CoRh2Sb3 (space group Pnma), no spin by r²SCAN+rVV10 => mean atomic volume 17.7 Å³/atom
NbSbSe4 (space group P3) by r²SCAN+rVV10 => formation energy per atom -0.60 eV/atom
Cd4Rb3P2F5 (space group I4/mmm) by r²SCAN => mean atomic volume 19.2 Å³/atom
Ga2IrO5 (space group C2/m) by r²SCAN => formation energy per atom -1.58 eV/atom
Ta6GeBi (space group F4132) by r²SCAN => formation energy per atom -0.02 eV/atom
ScHfC2N5 (space group P63/mmc) by r²SCAN+rVV10 => theoretical min. direct gap 2.37 eV
(010) ordered Hg0.5Cd0.5O surface (space group Pnnm) by r²SCAN+rVV10 => IP 6.27 eV
VCr3Ru4Pt3Be3 (space group Pmm2) by r²SCAN => modulus of rigidity 97 GPa, elastic modulus (E) 253 GPa
Nd2MgIrO6 (space group P21/c) by r²SCAN (remark: 4f moments left out; the magnetic order is undecided) => largest local moment 0.45 μB, net magnetization 0.00 T, energy by which FM order is favored over the best competing order 0.0 meV per magnetic atom
(10-3) Os8TaTi surface (space group Pm) by r²SCAN => γ_surf 2.88 J m⁻²
Au2MoS4 (space group I-4) by r²SCAN+rVV10 => mean atomic volume 23.8 Å³/atom
AlYSiO5 (space group P21/c) by r²SCAN => mean atomic volume 12.4 Å³/atom